DFT results

| Formula | System | Theory | Remark | Energy relative to the bulk rock salt (Fm-3m) phase and free H2O at 0 K [meV per cation] |
|---|---|---|---|---|
| unsupported MgO(210) film (NaCl structure, Fm-3m, 16 cation layers) | 2×1 supercell, 4 H$_{2}$O adsorbed on each surface per 39 Å² cell | one-shot HSE06 on r²SCAN+rVV10 orbitals and geometries | not checked against measurements | -64.4 |